Computed values

Task: estimate the r2SCAN meta-GGA result for CuRbCl2 (Pa-3).
Answer: net magnetic moment μ 0.0 Bohr magnetons per atom

Task: estimate the r2SCAN meta-GGA result for Mn2Ni2Zn (Imm2).
Answer: net magnetic moment μ 1.8 Bohr magnetons per atom